Computed values

| Compound | Space group | Case | Theory | Remark | Result | lab value |
|---|---|---|---|---|---|---|
| CdAs2 | I4122, No. 98 | - | r²SCAN+D4 | - | calculated Kane parameter Ep for the transition across the lowest direct bandgap 3.21 eV | - |
| phenacite-type Ge3N4 | - | - | r2SCAN | - | calculated Kane parameter Ep for the transition across the lowest direct bandgap 0.00 eV | - |
| NbCuK2Se4 | Fddd, No. 70 | gap: HSE06, wavelength: 589, thickness: 500 | r2SCAN | - | calculated Kane parameter Ep for the transition across the lowest direct bandgap 0.08 eV | - |
| CuPt-ordered In0.5Ga0.5P | - | gap: HSE06, wavelength: 589, thickness: 500 | r2SCAN | - | calculated Kane parameter Ep for the transition across the lowest direct bandgap 3.40 eV | - |
| W2ZnCuO8 | P-1, No. 2 | - | r²SCAN+U | - | calculated Kane parameter Ep for the transition across the lowest direct bandgap 0.03 eV; calculated absorption onset offset E_onset − Eg 0.32 eV; birefringence Δn at 589 nm 0.521; RI at 589 nm 2.70 | - |
| Li2MgGeTe4 | I-42m | - | r2SCAN | - | calculated Kane parameter Ep for the transition across the lowest direct bandgap 0.00 eV | - |
| In3GaN4 | Cm | - | r2SCAN | - | calculated Kane parameter Ep for the transition across the lowest direct bandgap 2.55 eV | - |
| ZrHf2N4 | Pnma, No. 62 | - | r2SCAN | - | calculated Kane parameter Ep for the transition across the lowest direct bandgap 0.00 eV | - |
| Tl3KSe2 | C2/m, No. 12 | - | r2SCAN | - | calculated Kane parameter Ep for the transition across the lowest direct bandgap 0.87 eV | - |
| CsTeSe3 | P21/c | - | r²SCAN+rVV10 | - | calculated Kane parameter Ep for the transition across the lowest direct bandgap 0.40 eV | - |
| TiMgN2 | R-3m, No. 166 | - | r2SCAN | - | calculated Kane parameter Ep for the transition across the lowest direct bandgap 2.32 eV | - |
| orthorhombic ZnCu2GeS4 | - | - | r²SCAN+rVV10 | - | calculated Kane parameter Ep for the transition across the lowest direct bandgap 0.89 eV | - |
| Be2TeSe | I-42d | - | r2SCAN | - | calculated Kane parameter Ep for the transition across the lowest direct bandgap 0.00 eV | - |
| wolframite-type MnMoO4 | P2/c | - | r²SCAN+U | - | calculated Kane parameter Ep for the transition across the lowest direct bandgap 0.13 eV; calculated absorption onset offset E_onset − Eg 0.16 eV; birefringence Δn at 589 nm 1.010; RI at 589 nm 3.55 | MnMoO4 (C2/m): refractive index 2.11 (mean index, strongly birefringent) |
| TeO2 | P212121, No. 19 | - | r²SCAN+rVV10 | - | calculated Kane parameter Ep for the transition across the lowest direct bandgap 1.08 eV; calculated absorption onset offset E_onset − Eg 0.12 eV | - |
| BIBO (BiB3O6) | - | - | r2SCAN | - | calculated Kane parameter Ep for the transition across the lowest direct bandgap 1.32 eV | - |
| Al8SiO14 | Pmc21 | - | r2SCAN | - | calculated Kane parameter Ep for the transition across the lowest direct bandgap 0.03 eV | - |
| NbLiRb2S4 | Fddd, No. 70 | - | r²SCAN+rVV10 | - | calculated Kane parameter Ep for the transition across the lowest direct bandgap 0.12 eV | - |
| dolomite-type BaTiB2O6 | R-3, No. 148 | - | r2SCAN | - | calculated Kane parameter Ep for the transition across the lowest direct bandgap 0.00 eV | - |
| ScAlB2O6 | R-3, No. 148 | - | r2SCAN | - | calculated Kane parameter Ep for the transition across the lowest direct bandgap 0.03 eV | - |
| orthorhombic SnCaO3 | - | - | r2SCAN | - | calculated Kane parameter Ep for the transition across the lowest direct bandgap 0.00 eV | - |
| tetragonal double perovskite TaHoBa2O6 | - | gap: HSE06, wavelength: 589, thickness: 500 | r2SCAN | 4f levels left out | calculated Kane parameter Ep for the transition across the lowest direct bandgap 0.00 eV | - |
| ordered MgTe0.75Se0.25 | P-4m2, No. 115 | - | r²SCAN+rVV10 | - | calculated Kane parameter Ep for the transition across the lowest direct bandgap 3.88 eV | - |
| Tl2Ti4O9 | C2/m | gap: HSE06, wavelength: 589, thickness: 500 | r2SCAN | - | calculated Kane parameter Ep for the transition across the lowest direct bandgap 0.01 eV | - |